First-principles data

## YAu (Pm-3m, No. 221), at the lattice parameters of YCu
PBE results
average nearest-neighbor distance ⟨d_NN⟩: 3.007 Å
⟨d_NN⟩ (Au site, 8-fold coordination): 3.007 Å